First-principles data

WMo₂ (P1̄, no. 2) ((010)-plane biaxial strain: -3%) was studied in DFT-PBEsol, where its density of states within about 0.2 eV of the Fermi level equals 0.576 states/eV per atom, its energy relative to the unstrained cell equals 45.89 meV/atom and its mean in-plane stress, positive in tension equals -16.32 GPa. In3AlN3As (P3m1) was studied in DFT-r2SCAN, where its density of states within about 0.2 eV of the Fermi level equals 0.067 states/eV per atom. Within DFT-r2SCAN, LaPdSi (P-6m2) (+2.4% uniaxial strain along [1-100]) is found to have a density of states within about 0.2 eV of the Fermi level of 0.718 states/eV per atom, a mean Fermi velocity of 3.956 10⁵ m/s, an energy relative to the unstrained cell of 3.420 meV/atom and a uniaxial stress, positive in tension of 1.915 GPa. post-aragonite strontium carbonate (Pmmn, no. 59) was studied in HSE06+BSE, where its binding energy of the lowest direct exciton equals 2.261 eV, its energy of the lowest bright exciton equals 5.908 eV and its refractive index at 589 nm with excitons equals 1.814. As measured, SrCO3 (Pnma) has a refractive index of 1.61 (at 589 nm). Within DFT-HSE06, Ba2YZrO6 (C2/m) is found to have a lowest optical phonon at the zone centre (negative if imaginary) of 30.68 cm⁻¹. magnesium aluminium oxide spinel (Fd3̄m, no. 227) ([111] axis strained uniaxially by -1.2%) was studied in DFT-PBEsol, where its lowest optical phonon at the zone centre (negative if imaginary) equals 252.1 cm⁻¹, its mean electronic relative permittivity equals 3.110, its long-wavelength refractive index (mean over directions) equals 1.764 and its birefringence (extraordinary less ordinary index) equals -0.007. When unstrained MgAl2O4 (Fd-3m) is measured, the electronic permittivity is 2.96 (square of refractive index). When unstrained MgAl2O4 (spinel, Fd-3m) is measured, the refractive index is 1.719 (at 589 nm, natural mineral). Within vdW-DF3-opt2, TlBiF4 (R-3m) is found to have a computed band gap of 3.8 eV. Within DFT (LDA), Au₂Al₂Se₃Te (C2, no. 5) (at a pressure of 6 GPa) is found to have a volume of 21 Å³ per atom. Hf₄IrAu (P4/mmm, no. 123) was studied in PET-OMat-S (machine-learned potential), where its volume equals 20 Å³ per atom. Within DFT-HSE06, BaMgN₁₂ (F222, no. 22) is found to have a highest zone-centre vibration of the computed cell of 2211 cm⁻¹. Within rev-vdW-DF2, CaAgSi₃ (I4mm, no. 107) is found to have a density of states within about 0.2 eV of the Fermi level of 0.220 states/eV per atom. Within DFT-r2SCAN, TaZrC (P3m1, no. 156) is found to have a lowest optical phonon at the zone centre (negative if imaginary) of 125.5 cm⁻¹.